K2RuO2F4 (space group C2/m) was studied in r²SCAN+SOC, where its spin splitting ΔE<sub>VB</sub> equals 0.00 meV, its coefficient α of the SOC-induced valence-band spin splitting equals 0.00 eV Å, its spin splitting Δ<sub>CB</sub> equals 0.00 meV and its conduction band spin splitting parameter α<sub>c</sub> equals 0.00 eV Å.
Within r2SCAN, Cu<sub>3</sub>GeSe<sub>3</sub>S (space group Cm) is found to have a Cu 3d PDOS per atom integrated over occupied states of 9.7, a centre of gravity of the occupied Cu 3d states with respect to the Fermi energy of -2.21 eV, a Ge 4s PDOS per atom integrated over occupied states of 1.4, a centre of gravity of the occupied Ge 4s states with respect to the Fermi energy of -9.89 eV, a Ge 4p PDOS per atom integrated over occupied states of 2.2 and a Se 4p PDOS per atom integrated over occupied states of 4.6.
Within r²SCAN+U shifted to the HSE06 gap, MnRbP<sub>3</sub>O<sub>9</sub> (space group R3) is found to have a static refractive index n(0) of 1.51, an electronic contribution to the dielectric constant of 2.29, an index of refraction at 589 nm of 1.53, a birefringence in the long-wavelength limit of 0.016, an optical birefringence at 589 nm of 0.017 and an Abbe number (ν<sub>d</sub>) of 72.
Ga<sub>3</sub>CuAs<sub>2</sub>Te<sub>2</sub> (space group P-4m2) was studied in r²SCAN+rVV10, where its electron effective mass equals 0.10 mₑ.
Within r2SCAN, Na6NpO6 (space group R-3) is found to have an electron effective mass of 12.00 mₑ.
In<sub>3</sub>Pd<sub>4</sub>Hf<sub>2</sub> (space group P-3m1) was studied in r2SCAN, where its plasma frequency ω<sub>p</sub> equals 3.31 eV, its r.m.s. Fermi speed equals 4.01 ×10⁵ m/s, its ρ<sub>0</sub> × λ equals 19.8 ×10⁻¹⁶ Ω m², its minimum unscreened plasma frequency equals 3.00 eV, its ħω_p (max) equals 3.45 eV and its figure of merit ρλ along the optimal transport axis equals 18.1 ×10⁻¹⁶ Ω m².
Within r2SCAN, Pt<sub>2</sub>Ni<sub>5</sub>Fe (space group Pbam) is found to have a density of states at the Fermi level with spin-orbit coupling of 0.75 per eV per atom and a cohesive energy per atom with spin-orbit coupling (SOC) of 4.87 eV per atom.
Within HSE06, V<sub>2</sub>CuSrO<sub>7</sub> (space group Pnma) is found to have a calculated smallest valence-to-conduction band separation at the same k-point of 3.97 eV.
SnLi<sub>4</sub>O<sub>4</sub> (space group Cmcm) was studied in r²SCAN shifted to the HSE06 gap, where its n<sub>a</sub>(589 nm) equals 1.80, its refractive index at 589 nm for light polarized along b equals 1.75 and its n (E ∥ c, λ = 589 nm) equals 1.76.
Within r2SCAN, Cu<sub>4</sub>MgCa<sub>2</sub> (space group I4/mcm) is found to have a real part of the dielectric function at 633 nm of -8.2 and an imaginary part of the dielectric function at 633 nm of 9.4.
SmAuAl (space group Pnma) was studied in r2SCAN, where its mean Sm Bader volume equals 19.1 Å^3, its mean Au Bader volume equals 33.3 Å^3 and its mean Al Bader volume equals 12.3 Å^3.
Within r2SCAN, Hf<sub>3</sub>GeC<sub>2</sub> (space group P6<sub>3</sub>/mmc) is found to have a lightness in the CIE L*a*b* color space of 78, a CIE 1976 a* coordinate of -1, a CIELAB b* of 5 and a chroma C* of 5.